Calculated properties

Compound; Symmetry; Case; Theory; Volume per atom [Å^3/atom]
MnIr3Al2; P-3m1; at 10 GPa; PET-OMat-S (machine-learned potential); 13.3
GeSb2S4; R3m; -; r2SCAN+rVV10; 23.3